{"compound": "clean (1̄11) facet of m-ZrO₂", "system": "ligand transfer O* + SiF4 → O-SiF3* + F*, which hands F to a top Zr atom (originally bonded to 6 O), 1.33 nm² cell", "method": "HSE06-D3(BJ)//r²SCAN+rVV10", "remark": "not checked against measurements; a higher saddle may lie on the way; the saddle covers only a later part of the step; the saddle covers only part of the step", "reverse barrier [eV]": 0.26}
{"compound": "the reaction SiH4* → SiH3* + H* on Si-terminated NiSi2(111) precovered with 1.7 PF3 per nm²", "system": "1.15 nm² cell", "method": "harmonic transition-state theory on r²SCAN+rVV10//rev-vdW-DF2", "remark": "the same calculation in rev-vdW-DF2 missed its lab check on clean surfaces' barriers; an adsorbed state may be short-lived", "log10 of the reverse rate coefficient in s⁻¹ per surface site at 300 °C, for unit coverages of the reacting species": -1.5}
{"compound": "β-Ga₂O₃", "space_group": "#12", "system": "defect pair of Ca incorporated on the Ga sublattice and Li in an interstitial position, in its lowest form at each charge", "method": "DD-r²SCAN", "remark": "not checked against measurements", "relaxation volume of the defect with charge +1, electron chemical potential at the VBM [Å^3]": 19.2, "relaxation volume (charge state +1, electron reservoir at the CBM) [Å^3]": 26.4}
{"compound": "first-order saddle point on the gas-phase protolysis pathway from TaCl₅ + HBr to TaBrCl₄ + HCl", "system": "singlet path", "method": "ωB97X-D3(BJ)", "imag. freq. (abs. value) [cm^-1]": 545, "sum of Hirshfeld charges on the atoms of the first reactant [e]": -0.03}